Computed values

the gas-phase dissociative electron attachment e⁻ + HfCpF2 → HfF2 + Cp⁻ was studied in B2GP-PLYP-D3(BJ)//ωB97X-D3(BJ) (remark: not checked against measurements; the spin-orbit correction may lower a closed shell slightly too much), where its 0 K thermochemical limit for the reaction equals 2.60 eV.

the gas-phase dissociative electron attachment e⁻ + AlH(SMe) → Al(SMe)⁻ + H was studied in ωB97M-V//ωB97X-D3(BJ) (remark: not checked against measurements), where its 0 K thermochemical limit for the reaction equals 1.44 eV.

Within r2SCAN-D4//ωB97X-D3(BJ), the gas-phase dissociative ionization e⁻ + GaBr3(SMe2) → GaBr3 + Me2S⁺ + 2 e⁻ (remark: not checked against measurements) is found to have a 0 K thermochemical limit for the reaction of 9.52 eV.

Within PBE0-D3(BJ)//ωB97X-D3(BJ), the gas-phase dissociative electron attachment e⁻ + Mo(PhEt)(CO)2 → Mo(PhEt)(CO)⁻ + CO (PhEt: ethylbenzene) (remark: not checked against measurements) is found to have a 0 K thermochemical limit for the reaction of 1.47 eV.

the gas-phase ion-pair formation e⁻ + GeH2(CO) → GeH(CO)⁺ + H⁻ + e⁻ was studied in CCSD(T)//ωB97X-D3(BJ) (remark: not checked against measurements), where its 0 K thermochemical limit for the reaction equals 9.71 eV.

Within r2SCAN-D4//ωB97X-D3(BJ), the gas-phase dissociative ionization e⁻ + TaF5(AsH3) → TaF5⁺ + AsH3 + 2 e⁻ (remark: not checked against measurements) is found to have a 0 K thermochemical limit for the reaction of 13.74 eV.

the gas-phase dissociative electron attachment e⁻ + BOI → BI + O⁻ was studied in CCSD(T)//ωB97X-D3(BJ) (remark: not checked against measurements), where its 0 K thermochemical limit for the reaction equals 6.97 eV.

Within ωB97M-V//ωB97X-D3(BJ), the gas-phase ion-pair formation e⁻ + BMe2(NMe3) → BMe(NMe3)⁺ + CH3⁻ + e⁻ (remark: not checked against measurements) is found to have a 0 K thermochemical limit for the reaction of 8.87 eV.

Within B2GP-PLYP-D3(BJ)//ωB97X-D3(BJ), the gas-phase dissociative ionization e⁻ + HfBr3 → HfBr2⁺ + Br + 2 e⁻ (remark: not checked against measurements) is found to have a 0 K thermochemical limit for the reaction of 11.88 eV.

Within B2GP-PLYP-D3(BJ)//ωB97X-D3(BJ), the gas-phase dissociative electron attachment e⁻ + Ni(CO)2(thf) → Ni(CO)2⁻ + THF (thf: tetrahydrofuran) (remark: not checked against measurements; the double hybrid and the other functionals disagree; spin-contaminated) is found to have a 0 K thermochemical limit for the reaction of 2.42 eV.

the gas-phase reaction e + RhBr(CO)3 → Rh(CO)3 + Br⁺ + 2e was studied in ωB97M-V//ωB97X-D3(BJ) (remark: not checked against measurements), where its 0 K thermochemical limit for the reaction equals 14.88 eV.

Within CCSD(T)//ωB97X-D3(BJ), the gas-phase dissociative electron attachment e⁻ + AsCl2(SMe) → AsCl2⁻ + SMe (remark: not checked against measurements; a ground state's spin is unsure) is found to have a 0 K thermochemical limit for the reaction of 0.70 eV.

Within PBE0-D3(BJ)//ωB97X-D3(BJ), F atom elimination from OsOF upon gas-phase electron capture to leave the OsO⁻ anion (remark: not checked against measurements) is found to have a 0 K thermochemical limit for the reaction of 3.21 eV.

Within r2SCAN-D4//ωB97X-D3(BJ), the electron-induced heterolytic cleavage AlF(NH2) → Al(NH2)⁺ + F⁻ in the gas phase (remark: not checked against measurements) is found to have a 0 K thermochemical limit for the reaction of 10.09 eV.

F-atom loss on electron ionization of gaseous AlHF2 (products: AlHF⁺ + F + 2 e⁻) was studied in PBE0-D3(BJ)//ωB97X-D3(BJ) (remark: not checked against measurements), where its 0 K thermochemical limit for the reaction equals 14.36 eV.

the gas-phase ion-pair formation e⁻ + SnCl4(NHMe2) → SnCl3(NHMe2)⁺ + Cl⁻ + e⁻ was studied in PBE0-D3(BJ)//ωB97X-D3(BJ) (remark: not checked against measurements), where its 0 K thermochemical limit for the reaction equals 6.50 eV.

the gas-phase dissociative electron attachment e⁻ + AgCp → Ag + Cp⁻ was studied in PBE0-D3(BJ)//ωB97X-D3(BJ) (remark: not checked against measurements), where its 0 K thermochemical limit for the reaction equals -0.30 eV.

Within B2GP-PLYP-D3(BJ)//ωB97X-D3(BJ), the gas-phase dissociative electron attachment e⁻ + GaH2(NHtBu) → GaH(NHtBu) + H⁻ (remark: not checked against measurements) is found to have a 0 K thermochemical limit for the reaction of 2.88 eV.

the gas-phase dissociative ionization e⁻ + IrO2(OH) → IrO2⁺ + OH + 2 e⁻ was studied in CCSD(T)//ωB97X-D3(BJ) (remark: not checked against measurements; some of this molecule's thresholds have a large triples correction), where its 0 K thermochemical limit for the reaction equals 13.92 eV.

the gas-phase dissociative ionization e⁻ + SbH2(iPr) → SbH2⁺ + iPr + 2 e⁻ was studied in r2SCAN-D4//ωB97X-D3(BJ) (remark: not checked against measurements), where its 0 K thermochemical limit for the reaction equals 10.74 eV.

Within B2GP-PLYP-D3(BJ)//ωB97X-D3(BJ), e + NiF(OH) → OH + NiF+ + 2e (dissociative ionization, gas phase) (remark: not checked against measurements) is found to have a 0 K thermochemical limit for the reaction of 13.29 eV.

Within B2GP-PLYP-D3(BJ)//ωB97X-D3(BJ), the reaction Sb(OH)(g) + e⁻ → Sb⁺(g) + OH(g) + 2e⁻ (remark: not checked against measurements; an atom's spin-orbit lowering may be too small) is found to have a 0 K thermochemical limit for the reaction of 11.64 eV.

Within ωB97M-V//ωB97X-D3(BJ), the gas-phase dissociative electron attachment e⁻ + SnH3Br → SnH2Br⁻ + H (remark: not checked against measurements) is found to have a 0 K thermochemical limit for the reaction of 0.52 eV.

the gas-phase dissociative ionization e⁻ + GaH(NH3) → GaH + NH3⁺ + 2 e⁻ was studied in PBE0-D3(BJ)//ωB97X-D3(BJ) (remark: not checked against measurements), where its 0 K thermochemical limit for the reaction equals 10.45 eV.